Computed values

## NbMoS3Se (space group No. 156), under biaxial strain of +2.4% in the (0001) plane
LDA results
density of electronic states g(E) within roughly 0.2 eV on either side of the Fermi level: 0.469 states/eV per atom